PBEsol ΔSCF on r²SCAN geometries predicts that O_i in monoclinic HfO2 (space group #14) (charge +2, atom: Hf with 8 O at 2.04 to 2.27 Å, 2.3 Å from the defect) (remark: such values missed their lab check, which had only other elements; the frozen core may make Hf's shifts 10 to 20% too large) has a core-level Hf 4f binding-energy shift (relative to the perfect crystal) of 0.67 eV.

HSE06 ΔSCF gives a Hf atom (bonded to 6 O at 1.91 to 2.19 Å; 1.7 Å into the monoclinic HfO2 from the interface) in a stack of layer of (001)-oriented m-HfO2 with an amorphous SiO2 underlayer (remark: atoms' shifts narrowly missed their lab check; one small model of the interface; the frozen core made Hf's shifts 21% too large in test molecules) a core-level Hf 4f binding-energy shift (relative to the mean line inside the monoclinic HfO2) of -0.35 eV.